According to rVV10, a neutral aluminum vacancy defect (Vac<sub>Al</sub>) (site 1 of 2) in Al<sub>4</sub>ZrTiO<sub>10</sub> [Amm2] (48 atoms per supercell) has a calculated gap between filled and empty levels of 0.602 eV.
At the r2SCAN+D3(BJ) level, a phosphorus atom occupying a selenium lattice site (P<sub>Se</sub>) (site 5 of 5) in Hf<sub>2</sub>ZrSn<sub>2</sub>Se<sub>10</sub> [P-3m1] (1 of 30 replaced) shows a calculated gap between filled and empty levels of 0.000 eV and a calculated widest gap near the Fermi level of 0.211 eV.
According to DFT-LDA, In3Ga3PSb5 [Cm] has a calculated gap between filled and empty levels of 0.043 eV.
According to DFT-LDA, Ga<sub>3</sub>Al<sub>3</sub>As<sub>2</sub>Sb<sub>4</sub> [P3m1] has a calculated gap between filled and empty levels of 0.000 eV.
According to hybrid DFT (HSE06), Pd substituting for Rh in LaRhC2 [P41] (1 in 8) has a calculated gap between filled and empty levels of 0.000 eV.
At the hybrid DFT (HSE06) level, Sb substituting for As (8-fold site) in HfZrTiPd2Ni2As4 [Pm] (1 in 16) shows a calculated gap between filled and empty levels of 0.000 eV.
At the DFT (r2SCAN) level, a potassium atom occupying a calcium lattice site (K<sub>Ca</sub>) in titanite-type CaGe<sub>2</sub>O<sub>5</sub> [C2/c] (1 of 4 replaced) shows a calculated gap between filled and empty levels of 0.564 eV.
At the hybrid DFT (HSE06) level, a titanium atom occupying a nickel lattice site (Ti<sub>Ni</sub>) in trirutile-type nickel tantalate (1 of 4 replaced) shows a calculated gap between filled and empty levels of 0.000 eV, a net spin moment of the cell of 6 μB and a largest spin moment on one atom of 1.750 μB.
At the mBEEF level, S substituting for N in In4NP3 [Pmm2] (1 in 4) shows a calculated gap between filled and empty levels of 0.000 eV.
At the DFT (PBEsol) level, Na substituting for Zn in Cu2ZnGeTe4 [I-4] (1 in 4) shows a calculated gap between filled and empty levels of 0.000 eV.
At the hybrid DFT (HSE06) level, a gallium atom occupying an aluminum lattice site (Ga<sub>Al</sub>) (13-fold site) in β-Mn<sub>3</sub>Al<sub>9</sub>Si (1 of 18 replaced) (remark: doubtful: the moment doesn't fit the electron count, so bands are partly filled on this k-mesh) shows a calculated gap between filled and empty levels of 0.000 eV, a net spin moment of the cell of 11.25 μB and a largest spin moment on one atom of 2.531 μB.
According to RS-DDH, an antimony atom occupying a sulfur lattice site (Sb<sub>S</sub>) (site 1 of 3) in Zn<sub>8</sub>S<sub>3</sub>Se<sub>4</sub>Te [Pm] (1 of 6 replaced) has a calculated gap between filled and empty levels of 0.000 eV.